crystal & symmetry & system & theory & remark & result \\
\hline
InBi & P21/m & 2 + 2 superlattice & LDA & doubtful & N(E) within ~0.4 eV of E$_F$ 0.354 states/eV per atom \\
Hf$_4$RuRh$_3$ & Amm2 & - & LDA & doubtful: it includes the strain energy of another functional's geometry & heat of formation -0.85 eV atom⁻¹ \\
ordered ZnTe$_{0.25}$S$_{0.25}$Se$_{0.5}$ & I$\bar{4}$ & 1 + 1 superlattice & Stillinger-Weber (force field) & - & arithmetic mean of the Voigt and Reuss shear moduli 33.28 GPa; Hill-averaged Young's modulus 87.11 GPa; frequency of the highest optical mode at Γ in the computed cell 415.4 1/cm; Poisson's ratio (Hill) 0.309; polycrystalline longitudinal sound velocity 4.853 km/s; v$_t$ (polycrystal) 2.553 km/s \\
CsRbAgCuTe$_2$ & P3m1 & 1 + 1 superlattice & HSE06 & - & calculated bandgap energy 1.29 eV \\
ordered Ba$_{0.5}$Sr$_{0.5}$PbBr & R3m & 1 + 1 superlattice & SevenNet-l3i5 (machine-learned potential) & - & Debye temperature Θ$_D$ from the average sound velocity 90.15 K \\
ordered Mg$_{0.75}$Zn$_{0.25}$Se$_{0.5}$Te$_{0.5}$ & Pmm2 & - & r2SCAN+D4 & - & CBM effective mass 0.21 mₑ \\
MgZnC & P4/nmm & 1 + 1 superlattice & B3LYP & - & photon energy at which the absorption coefficient reaches 10 μm⁻¹ 3.281 eV; 589 nm reflectivity 26.94 %; real refractive index (589 nm) 3.158; k at 589 nm 0.040; real refractive index (193 nm) 2.354; k at 193 nm 1.806 \\
Mn2Fe4SnSi & P4/mmm & 1 + 1 superlattice & PBEsol & - & heat of formation -0.17 eV atom⁻¹ \\
Zr$_2$PtCo$_3$Ge$_4$ & P$\bar{4}$m2 & - & SCAN & doubtful: it includes the strain energy of another functional's geometry & heat of formation -0.63 eV atom⁻¹ \\
ZrTiNb4Cd2 & P-4m2 & 1 + 1 superlattice & r2SCAN+D3(BJ)-ATM & - & N(E) within ~0.4 eV of E$_F$ 1.129 states/eV per atom \\
ordered Ir$_2$Si$_{0.5}$Ge$_{0.5}$ & Pmc2$_1$ & 1 + 1 superlattice & PET-OMat-S (machine-learned potential) & - & arithmetic mean of the Voigt and Reuss shear moduli 92.54 GPa; Hill-averaged Young's modulus 247.4 GPa; frequency of the highest optical mode at Γ in the computed cell 341.9 1/cm; Poisson's ratio (Hill) 0.337; polycrystalline longitudinal sound velocity 4.709 km/s; v$_t$ (polycrystal) 2.336 km/s \\
Fe3CoPdPt & P2/m & 1 + 1 superlattice & PBEsol & - & density ρ 11.66 g/cm³; mean distance to the closest neighbouring atom 2.464 Å; cell length a 4.377 Å; length of lattice vector b 5.410 Å; cell length c 6.397 Å; interaxial angle β in the conventional cell 97.01 degrees \\
ordered HfZrCSe$_{0.5}$S$_{0.5}$ & P3m1 & 2 + 2 superlattice & PET-OMAD-S (machine-learned potential) & - & heat of formation -1.39 eV atom⁻¹ \\
Mo$_4$AlRuN$_2$ & P$\bar{6}$m2 & 2 + 2 superlattice & PBEsol & - & heat of formation -0.33 eV atom⁻¹ \\
Sr$_2$SbBr & R$\bar{3}$m & - & HSE06 & - & cell length a 4.803 Å; cell length c 22.41 Å; density ρ 4.194 g/cm³; mean distance to the closest neighbouring atom 3.293 Å; Sb–neighbour distance averaged over the 6 closest atoms 3.239 Å \\
Au$_2$In$_3$ & P$\bar{3}$m1 & - & r²SCAN & - & average volume per atom 23.3 Å³ per atom \\
TiAu$_5$ & Cmmm & - & PET-OMat-S (machine-learned potential) & - & heat of formation -0.19 eV atom⁻¹ \\
WBC & P2/m & 1 + 1 superlattice & r2SCAN+SOC & - & heat of formation 0.10 eV atom⁻¹ \\
CePtSi & I4$_1$md & - & r²SCAN & - & heat of formation -1.17 eV atom⁻¹ \\
NbGeO$_4$ & Cmmm & 1 + 1 superlattice & r²SCAN & - & density ρ 6.018 g/cm³; mean distance to the closest neighbouring atom 1.914 Å; cell length a 6.547 Å; length of lattice vector b 6.658 Å; cell length c 2.906 Å; Ge–neighbour distance averaged over the 6 closest atoms 1.905 Å \\
Y$_2$Co$_3$RuSi$_2$Ge$_2$ & Pm & 2 + 2 superlattice & PET-OMat-S (machine-learned potential) & - & heat of formation -0.72 eV atom⁻¹ \\
Cr2B & I4/mcm & - & mBEEF & doubtful: it includes the strain energy of another functional's geometry & heat of formation -0.10 eV atom⁻¹ \\
AuAlZn & P4/nmm & 1 + 1 superlattice & PBEsol & - & heat of formation -0.28 eV atom⁻¹ \\
CaSb$_2$O$_4$ & C2/m & - & TASK & - & photon energy at which the absorption coefficient reaches 10 μm⁻¹ 4.739 eV; 589 nm reflectivity 12.10 %; real refractive index (589 nm) 2.067; k at 589 nm 0.000; real refractive index (193 nm) 2.197; k at 193 nm 1.039 \\